r2SCAN meta-GGA gives FeMnTaScSi₂ [Pmc2₁] a shear modulus of elasticity of 92 GPa and an E of 230 GPa.

r2SCAN meta-GGA predicts that ScBeZnMgNaSe₅ [R3m] has a shear modulus of elasticity of 25 GPa and an E of 65 GPa.

r2SCAN meta-GGA gives Fe₂LaAsN [Cmcm] a shear modulus of elasticity of 68 GPa and an E of 173 GPa.

r2SCAN+U+rVV10 predicts that CuMgTeSe3O10 [P-1] has a shear modulus of elasticity of 34 GPa and an E of 87 GPa.

r2SCAN meta-GGA predicts that Eu2Pd6Si [R-3m] has a shear modulus of elasticity of 34 GPa and an E of 92 GPa.

r2SCAN+D4 predicts that 1T-TiTe₂ [P3̄m1] has a shear modulus of elasticity of 18 GPa and an E of 45 GPa.

r2SCAN meta-GGA predicts that GeAs [C2/c] has a shear modulus of elasticity of 13 GPa and an E of 32 GPa.

r2SCAN meta-GGA predicts that Ti₁₄Zr₂ScAuCd₁₄O₄₈ [R3] has a shear modulus of elasticity of 51 GPa and an E of 139 GPa.

r2SCAN+rVV10 predicts that ZnHg₄Te₅ [R3m] has a shear modulus of elasticity of 15 GPa and an E of 39 GPa.

r2SCAN meta-GGA predicts that ZrHfO₄ [P2/c] has a shear modulus of elasticity of 73 GPa and an E of 192 GPa.

r2SCAN meta-GGA predicts that Ti₃Hf₃C₂N₃ [Cm] has a shear modulus of elasticity of 152 GPa and an E of 371 GPa.

r2SCAN meta-GGA gives CuB2O4 [Pccn] a shear modulus of elasticity of 52 GPa and an E of 139 GPa.

r2SCAN meta-GGA predicts that Zr4CuAl7 [R-3m] has a shear modulus of elasticity of 103 GPa and an E of 242 GPa.

r2SCAN meta-GGA gives CsScO2 [P4/nmm] a shear modulus of elasticity of 25 GPa and an E of 64 GPa.

r2SCAN meta-GGA predicts that BeSiN₂ [Pmc2₁] has a shear modulus of elasticity of 189 GPa and an E of 450 GPa.

r2SCAN meta-GGA gives Cu₃AsTe₄ [I4̄2m] a shear modulus of elasticity of 22 GPa and an E of 58 GPa.

r2SCAN meta-GGA predicts that Ge₃N₄ [I4̄3d] has a shear modulus of elasticity of 112 GPa and an E of 284 GPa. Measurements on Ge3N4 (γ, spinel, Fd-3m) find a shear modulus of 141 GPa (nanoindentation).

r2SCAN meta-GGA predicts that Rh₃RuCsGeAs₂ [Cmmm] has a shear modulus of elasticity of 35 GPa and an E of 89 GPa.

r2SCAN+rVV10 predicts that Th₂CsSb₃ [P3̄m1] has a shear modulus of elasticity of 21 GPa and an E of 54 GPa.

r2SCAN meta-GGA predicts that Co₃Mn₂Sb₂ [R3m] has a shear modulus of elasticity of 82 GPa and an E of 207 GPa.

r2SCAN meta-GGA gives Pt₂Sc₄Th₂SrBaGe₂N₂ [P4/nmm] a shear modulus of elasticity of 40 GPa and an E of 101 GPa.

r2SCAN meta-GGA gives CaIr2Ge2 [I4/mmm] a shear modulus of elasticity of 75 GPa and an E of 189 GPa.

r2SCAN meta-GGA gives Hf₂Sc₃KN₆ [P3̄m1] a shear modulus of elasticity of 113 GPa and an E of 277 GPa.

r2SCAN meta-GGA predicts that Al₄MgSc₅ [P4/mmm] has a shear modulus of elasticity of 44 GPa and an E of 110 GPa.

r2SCAN+rVV10 gives K16Sr2Mg9NF35 [Imm2] a shear modulus of elasticity of 28 GPa and an E of 72 GPa.

r2SCAN+U predicts that Mn₂Co₂Mg₃O₈ [C2/m] has a shear modulus of elasticity of 89 GPa and an E of 225 GPa.

r2SCAN meta-GGA gives Zr₅N₆ [C2/m] a shear modulus of elasticity of 131 GPa and an E of 328 GPa.

r2SCAN+rVV10 predicts that WHgO₄ [Pca2₁] has a shear modulus of elasticity of 38 GPa and an E of 91 GPa.

r2SCAN meta-GGA gives La₂O₃ [R3̄c] a shear modulus of elasticity of 42 GPa and an E of 110 GPa.

r2SCAN+rVV10 gives rock-salt CaTe [Fm-3m] a shear modulus of elasticity of 27 GPa and an E of 67 GPa.

r2SCAN meta-GGA predicts that Ti₄HfScZn₁₂O₇N₁₁ [Pc] has a shear modulus of elasticity of 50 GPa and an E of 134 GPa.

r2SCAN meta-GGA predicts that PtMn₃ [P4̄m2] has a shear modulus of elasticity of 62 GPa and an E of 159 GPa.